Simulation summary

TiRh2Zn (P4/mmm) / PET-MAD-S 1.6 (machine-learned potential) / bulk modulus 175 GPa
Pd2Pt (Cmcm) / PET-OMat-S (machine-learned potential) (remark: without LO-TO splitting) / highest zone-center phonon 207 cm⁻¹
AsFe4Sb (Imma) / vdW-DF2 / magnetic moment 1.63 μB per atom
Bi4La3Y (Cmmm) / PBEsol / elastic Debye temperature 191.7 K
FeCo2Sb (I4/mmm), -0.5% biaxial strain in the (001) plane / PBEsol / lowest optical phonon at the zone centre (negative if imaginary) 138.2 cm⁻¹
N2NbV (P-6) / LDA (remark: doubtful: it includes the strain energy of another functional's geometry) / formation energy -1.75 eV per atom
GeSi2 (P-3m1), at 2 GPa / PBEsol / lowest optical phonon at the zone centre (negative if imaginary) 71.67 cm⁻¹ / mean lattice thermal conductivity at 300 K 67.12 W/(m K) / lattice thermal conductivity across the c axis at 300 K 72.56 W/(m K) / mean lattice thermal conductivity at 300 K with a single isotope of each element 76.60 W/(m K)
AgF5Fr (C2/m) / PBEsol / theoretical band gap 0.00 eV
Cd2KMg2P3 (R-3m) / PBEsol (remark: without LO-TO splitting) / highest zone-center phonon 377 cm⁻¹
HfN2Ti (Pmma) / PBEsol / formation energy -1.80 eV per atom
Mg4VPAs6 (Cm) / PET-OMAD-S (machine-learned potential) / volume 24.5 Å³ per atom
MgGeP2 (I-42d), +2.25% shear strain between [100] and [001] / HSE06 / theoretical smallest direct gap 2.074 eV / energy relative to the unstrained cell 1.764 meV/atom / shear stress 1.139 GPa; vs expt.: unstrained MgGeP2 (sphalerite, F-43m): band gap 2.0 eV